First-principles data

At the DFT-r2SCAN level, tetragonal ScMgZrTi intermetallic in No. 99 shows a formation energy from the elements of 0.04 eV per atom.
At the DFT-r2SCAN level, cubic Laves phase ZrW2 shows a formation energy from the elements of -0.14 eV per atom.
At the DFT-r2SCAN level, orthorhombic Zr2IrPd intermetallic in No. 38 shows a formation energy from the elements of -0.84 eV per atom.
According to r2SCAN+rVV10, monoclinic RbHCl in No. 14 has a formation energy from the elements of -1.47 eV per atom.
According to DFT-r2SCAN, tetragonal Zr4WZn3 intermetallic in No. 123 has a formation energy from the elements of -0.21 eV per atom.
According to DFT-r2SCAN, tetragonal MgAg9Ga2 intermetallic in No. 123 has a formation energy from the elements of -0.03 eV per atom.
Experimentally, Bi2(SO4)3 (phase not stated) has a formation enthalpy of -2544.3 kJ/mol (298 K). At the DFT-r2SCAN level, monoclinic Bi2(SO4)3 in No. 15 shows a formation energy from the elements of -1.45 eV per atom.
According to r2SCAN+rVV10, triclinic ZnCl2·3H2O in No. 2 has a formation energy from the elements of -1.16 eV per atom.